Calculated properties

| Crystal | Symmetry | Method | Result |
|---|---|---|---|
| MoV3 | Fm-3m, cubic | DFT-HSE06 | DOS near E_F (about ±0.4 eV) 1.136 states/eV per atom |
| WVAs8 | C2, monoclinic | DFT-r2SCAN | DOS near E_F (about ±0.4 eV) 0.319 states/eV per atom; mixing energy relative to WAs4 and VAs4 in the C2/c structure -5.516 meV atom⁻¹ |